Computed values

PBEsol gives Ga3AlN4 [#6] (uniaxial [010] strain of +2.4%) an electron effective mass of 0.20 mₑ.